{"formula": "gas-phase reaction Li(OEt) → Li(OH) + C2H4", "xc": "ωB97M(2)//PBE0-D3(BJ)", "remark": "not checked against measurements", "Δ‡H at 298 K (one step) [kJ mol⁻¹]": 244.4}
{"formula": "gas-phase reaction SiH2(NMe2)2 → SiH3(NMe2) + MeN=CH2", "xc": "CCSD(T)//PBE0-D3(BJ)", "remark": "not checked against measurements", "Δ‡H at 298 K (one step) [kJ mol⁻¹]": 295.7}
{"formula": "the gas-phase reaction HfI4 + NH3 → HfI3(NH2) + HI", "xc": "ωB97M-V//PBE0-D3(BJ)", "remark": "not checked against measurements; the barrier from the reactants' complex may be much higher", "ΔH‡ (298 K), one step, relative to separated reactants [kJ mol⁻¹]": 69.9, "single-step activation free energy from separated reactants at 298 K and 1 bar [kJ mol⁻¹]": 108, "single-step activation free energy from separated reactants at 500 K and 1 bar [kJ mol⁻¹]": 134, "single-step activation free energy from separated reactants at 700 K and 1 bar [kJ mol⁻¹]": 160}
{"formula": "gas-phase reaction HiPr-amd → CH3CH(CH3)NC(CH3)NC(CH3)CH3 + H2", "case": "HiPr-amd: N,N'-diisopropylacetamidine", "xc": "r²SCAN+rVV10//PBE0-D3(BJ)", "remark": "the same calculation in ωB97M-V missed its lab check on main-group barriers", "one-step enthalpy of activation, 298 K [kJ mol⁻¹]": 195.2}
{"formula": "gas-phase reaction HfCp2Cl2 + SiH(NH2)3 → HfHCpCl2 + Si(NH2)3(cyclo[CHCHCHCHCH])", "case": "second reactant: a molecular model of a hydride on nitride; surface modeled: silicon nitride", "xc": "ωB97M-V//ωB97X-D3(BJ)", "remark": "not checked against measurements", "activation enthalpy at 298 K relative to the separated reactants on the singlet surface [kJ mol⁻¹]": 167.4}
{"formula": "gas-phase reaction Ru(EtCp)(dmpd) + Si(NH2)4 → Ru(NHSi(NH2)3)(dmpd) + EtCpH", "case": "second reactant: a molecular model of an amino group; surface modeled: silicon nitride; EtCpH: 1-ethylcyclopentadiene, dmpd: 2,4-dimethylpentadienyl", "xc": "ωB97M-V//ωB97X-D3(BJ)", "remark": "not checked against measurements; the saddle lies below the separated products; another of the model's groups binds in the highest saddle, which may lie too low", "activation enthalpy at 298 K relative to the separated reactants on the singlet surface [kJ mol⁻¹]": 157.8}
{"formula": "gas-phase reaction Sn(OtBu)4 → Sn(OH)(OtBu)3 + Me2C=CH2", "xc": "r²SCAN-D4//PBE0-D3(BJ)", "remark": "not checked against measurements", "Δ‡H at 298 K (one step) [kJ mol⁻¹]": 211.1}
{"formula": "gas-phase reaction RuI3 + NH3 → RuI2(NH2) + HI", "xc": "CCSD(T)//PBE0-D3(BJ)", "remark": "not checked against measurements; the saddle lies below the separated products; the program warned about an electronic state; the products need a change of spin; the barrier from the reactants' complex may be much higher", "ΔH‡ (298 K), one step, relative to separated reactants [kJ mol⁻¹]": 64.0}
{"formula": "the gas-phase reaction GaMe2(NHEt) → GaHMe2 + HN=CHMe", "xc": "r²SCAN-D4//PBE0-D3(BJ)", "remark": "not checked against measurements; the saddle lies below the separated products", "Δ‡H at 298 K (one step) [kJ mol⁻¹]": 130.2}
{"formula": "gas-phase reaction BMe2(StBu) → BMe2(SH) + Me2C=CH2", "xc": "r²SCAN-D4//PBE0-D3(BJ)", "remark": "not checked against measurements", "Δ‡H at 298 K (one step) [kJ mol⁻¹]": 204.1}
{"formula": "gas-phase reaction Co(acac)3 + HF → CoF(acac)2 + Hacac", "case": "acac: acetylacetonato", "xc": "ωB97M-V//PBE0-D3(BJ)", "remark": "not checked against measurements; the products need a change of spin; the barrier from the reactants' complex may be much higher", "ΔH‡ (298 K), one step, relative to separated reactants [kJ mol⁻¹]": 105.2, "single-step activation free energy from separated reactants at 298 K and 1 bar [kJ mol⁻¹]": 140, "single-step activation free energy from separated reactants at 500 K and 1 bar [kJ mol⁻¹]": 165, "single-step activation free energy from separated reactants at 700 K and 1 bar [kJ mol⁻¹]": 190}
{"formula": "gas-phase reaction ZnH2 + HF → ZnHF + H2", "xc": "PBE0-D3(BJ)", "remark": "not checked against measurements; the barrier from the reactants' complex may be much higher", "ΔH‡ (298 K), one step, relative to separated reactants [kJ mol⁻¹]": 25.1, "entropy of activation at 298 K and 1 bar (elementary step, from separated reactants) [J/(mol K)]": -110}
{"formula": "the gas-phase reaction Ge(OMe)4 + H2S → Ge(OMe)3(SH) + MeOH", "xc": "CCSD(T)//PBE0-D3(BJ)", "remark": "not checked against measurements; the barrier from the reactants' complex may be much higher", "ΔH‡ (298 K), one step, relative to separated reactants [kJ mol⁻¹]": 78.4}
{"formula": "gas-phase reaction GaMe2(NMe2) → GaHMe2 + MeN=CH2", "xc": "ωB97M(2)//PBE0-D3(BJ)", "remark": "not checked against measurements", "Δ‡H at 298 K (one step) [kJ mol⁻¹]": 167.9}
{"formula": "gas-phase reaction Ge(NHtBu)4 → Ge(NH2)(NHtBu)3 + Me2C=CH2", "xc": "PBE0-D3(BJ)", "remark": "not checked against measurements", "Δ‡H at 298 K (one step) [kJ mol⁻¹]": 259.2, "ΔS‡ (298 K, 1 bar), one step [J/(mol K)]": -8}
{"formula": "gas-phase reaction Sc(NEtMe)3 + NH3 → Sc(NH2)(NEtMe)2 + HNEtMe", "xc": "r²SCAN-D4//PBE0-D3(BJ)", "remark": "not checked against measurements; the saddle lies below the separated products; the reactants first form a complex; the barrier from the reactants' complex may be much higher", "ΔH‡ (298 K), one step, relative to separated reactants [kJ mol⁻¹]": -65.8}